First-principles data

Crystal; Symmetry; System; Theory; Remark; Result
La3Ni2Sn7; Cmmm; under uniaxial strain of -2.4% in the [010] direction, other dimensions fixed; DFT-r2SCAN; -; "electronic density of states near the Fermi level (within about 0.4 eV) 0.391 states/eV per atom; σ_uniaxial (tensile > 0) -3.583 GPa"
In4GaAlN3As3; Cm; under 10 GPa; DFT-r2SCAN; -; electronic density of states near the Fermi level (within about 0.4 eV) 0.132 states/eV per atom
ordered Hf0.5Ti0.5Se2; P-1; -; optB88-vdW; -; electronic density of states near the Fermi level (within about 0.4 eV) 0.258 states/eV per atom
Co8Mn3FeGa4; Pm-3m; -; DFT-r2SCAN; -; "electronic density of states near the Fermi level (within about 0.4 eV) 0.750 states/eV per atom; spin polarisation in the vicinity of the Fermi level -9.53 %; largest local spin magnetic moment μ_spin 2.997 μ_B"
MgY2Ni9; R3m; biaxial ε_∥ = -0.75%, (10-10) plane; DFT-HSE06; -; "electronic density of states near the Fermi level (within about 0.4 eV) 0.267 states/eV per atom; spin polarisation in the vicinity of the Fermi level 4.03 %; largest local spin magnetic moment μ_spin 0.677 μ_B"
RhSn4; P3121; at 2 GPa; DFT-HSE06; -; electronic density of states near the Fermi level (within about 0.4 eV) 0.244 states/eV per atom
HfTiAsSb; P6_3mc; -; optB88-vdW; -; electronic density of states near the Fermi level (within about 0.4 eV) 0.699 states/eV per atom
AuSeO3; P2_1/m; -; vdW-DF3-opt2; -; electronic density of states near the Fermi level (within about 0.4 eV) 0.363 states/eV per atom
Cu3AgPb2S4Se2; P1; keeping the Cu3AgSn2S4Se2 lattice; DFT-r2SCAN; -; electronic density of states near the Fermi level (within about 0.4 eV) 0.543 states/eV per atom
Ni3ZnAg2Cu9; Cm; -; DFT-r2SCAN; -; electronic density of states near the Fermi level (within about 0.4 eV) 0.502 states/eV per atom
Mo3PtS7Te; Pm; uniaxial strain ∥ [100]: -2.4%; OFR2; doubtful: the average over energy may be far from the value at the Fermi level itself, and can even change the other way; electronic density of states near the Fermi level (within about 0.4 eV) 0.142 states/eV per atom
ZrRu6Si5; Cmmm; -; r2SCAN+SOC; -; electronic density of states near the Fermi level (within about 0.4 eV) 0.269 states/eV per atom
Pd5Bi; Cmme; -; DFT-PBEsol; -; electronic density of states near the Fermi level (within about 0.4 eV) 0.795 states/eV per atom
Au6InSn; Cmmm; -; DFT-PBEsol; -; "electronic density of states near the Fermi level (within about 0.4 eV) 0.339 states/eV per atom; total energy with respect to the I4/mmm-ordered phase 1.711 meV/atom"
La3Te4; I-43d; uniaxial strain ∥ [110]: +2%; DFT (LDA); doubtful: the result may owe much to the strain of another method's geometry; electronic density of states near the Fermi level (within about 0.4 eV) 0.829 states/eV per atom
Ca2ScIn9; I4/mmm; -; DFT-r2SCAN; -; electronic density of states near the Fermi level (within about 0.4 eV) 0.458 states/eV per atom
ordered Ga0.625Al0.375Bi; Amm2; -; optPBE-vdW; -; electronic density of states near the Fermi level (within about 0.4 eV) 0.094 states/eV per atom
La2Pt8NiPd; P6/mmm; biaxial ε_∥ = -2%, (10-10) plane; DFT-HSE06; -; electronic density of states near the Fermi level (within about 0.4 eV) 0.529 states/eV per atom
MnSn6; Cmcm; under 4 GPa; DFT-PBEsol; -; "electronic density of states near the Fermi level (within about 0.4 eV) 0.606 states/eV per atom; spin polarisation in the vicinity of the Fermi level -15.23 %; largest local spin magnetic moment μ_spin 2.986 μ_B"
Ge4Si5C3; P3m1; biaxial ε_∥ = -0.8%, (0001) plane; r2SCAN-L; -; electronic density of states near the Fermi level (within about 0.4 eV) 0.115 states/eV per atom
BeTl2PbTe4; Fmm2; -; DFT (LDA); -; electronic density of states near the Fermi level (within about 0.4 eV) 0.418 states/eV per atom
ZrTa3Pt2Ge4; P1; -; DFT-PBEsol; -; electronic density of states near the Fermi level (within about 0.4 eV) 0.389 states/eV per atom
Ni3PdPt4Pb4; Cm; -; DFT-PBEsol; doubtful: it relaxed to a cell whose proportions differ from the given one's by over 8%; electronic density of states near the Fermi level (within about 0.4 eV) 0.739 states/eV per atom
MoS2; Pa-3; under 2 GPa; WC; -; "electronic density of states near the Fermi level (within about 0.4 eV) 0.632 states/eV per atom; largest local spin magnetic moment μ_spin 1.241 μ_B"